Simulation summary

Crystal & Case & Functional & Remark & Result \\
\hline
amorphous gallium zinc oxide with an atomic Ga:Zn ratio of 2:1 & O atom (bonded to 1 Ga and 2 Zn; 3.23 Å from the defect) at interstitial H (charge -1; as a hydroxyl; nearest metals Ga at 2.4 Å, Ga at 2.5 Å, Ga at 2.6 Å, Ga at 2.8 Å and Zn at 3.0 Å) & HSE06 on r2SCAN geometries & such values missed their lab check; a learned potential made the glass; metals trap two of the electrons; includes a lasting rearrangement of the glass; the sign means little, as η is near 1 & NQCC C_Q for ¹⁷O -4.41 MHz \\
amorphous gallium zinc oxide with an atomic Ga:Zn ratio of 1:5 & O atom (bonded to 4 Zn; 3.62 Å from the defect) at an O vacancy holding two H (charge +2; as one H on metal and a hydroxyl; the missing O was bonded to 2 Ga and 1 Zn; nearest metals Ga at 1.7 Å, Zn at 2.0 Å, Ga at 2.9 Å, Zn at 3.0 Å and Ga at 3.3 Å) & HSE06 on r2SCAN geometries & such values missed their lab check; a learned potential made the glass & NQCC C_Q for ¹⁷O -2.75 MHz \\
amorphous In2O3 & O atom (of a hydroxyl; neighbours In at 2.35 Å (which has 7 O), In at 2.43 Å (5 O), In at 2.46 Å (5 O); H at 0.969 Å; 0.97 Å from the defect) at interstitial H (charge -1; as a hydroxyl; nearest metals In at 2.6 Å, In at 2.7 Å, In at 2.8 Å, In at 2.8 Å and In at 2.9 Å) & r²SCAN & such values missed their lab check; a learned potential made the glass; metals trap two of the electrons, and in HSE06 such forms are almost never as stable as charge +1; includes a lasting rearrangement of the glass & NQCC C_Q for ¹⁷O -6.76 MHz; EFG asymmetry parameter η 0.27 \\
amorphous In-Zn oxide (In:Zn = 2:1) & O atom (bonded to 3 In and 2 Zn; 3.30 Å from the defect) at an O vacancy (charge +2; the missing O was bonded to 3 In and 1 Zn; nearest metals In at 2.0 Å, Zn at 2.4 Å, In at 2.5 Å, In at 2.6 Å and Zn at 3.2 Å) & LAK on r2SCAN geometries & such values missed their lab check; a learned potential made the glass & NQCC C_Q for ¹⁷O -2.23 MHz \\
amorphous In-Ga-Zn oxide (In:Ga:Zn = 5:1:6) & O atom (bonded to 1 In, 1 Ga and 2 Zn at 1.90 to 2.28 Å), defect-free, quenched sample 5 & HSE06 on r2SCAN geometries & such values missed their lab check; a learned potential made the glass; the sign means little, as η is near 1 & NQCC C_Q for ¹⁷O 1.99 MHz \\
amorphous In-Ga oxide (In:Ga = 1:2) & O atom (bonded to 2 In and 2 Ga; 3.89 Å from the defect) at interstitial H (charge -1; as H on metal; nearest metals In at 1.9 Å, In at 2.0 Å, Ga at 3.2 Å, Ga at 3.2 Å and In at 3.5 Å) & LAK on r2SCAN geometries & such values missed their lab check; a learned potential made the glass; usually not the lowest form at this charge; includes a lasting rearrangement of the glass & NQCC C_Q for ¹⁷O -2.74 MHz \\
a-InGaZnO$_4$ obtained at a quenching rate of 3 K ps⁻¹ & O atom (bonded to 2 In, 1 Ga and 1 Zn; to 2 In and 1 Ga without the defect; 2.47 Å from the defect) at interstitial H (charge -1; as a hydroxyl; nearest metals Ga at 2.4 Å, Zn at 2.4 Å, In at 2.5 Å, In at 2.8 Å and Ga at 3.3 Å) & r²SCAN & such values missed their lab check; a learned potential made the glass; it may ionize in a larger cell; metals trap two of the electrons, and in HSE06 such forms are almost never as stable as charge +1; includes a lasting rearrangement of the glass & NQCC C_Q for ¹⁷O 1.73 MHz; EFG asymmetry parameter η 0.86 \\
amorphous Ga-Zn oxide (Ga:Zn = 5:1) & O atom (bonded to 3 Ga and 1 Zn; 2.90 Å from the defect) at an O vacancy holding two H (charge +2; as one H on metal and a hydroxyl; the missing O was bonded to 3 Ga; nearest metals Ga at 1.8 Å, Ga at 2.0 Å, Ga at 2.2 Å, Ga at 3.1 Å and Zn at 3.6 Å) & HSE06 on r2SCAN geometries & such values missed their lab check; a learned potential made the glass & NQCC C_Q for ¹⁷O -2.27 MHz \\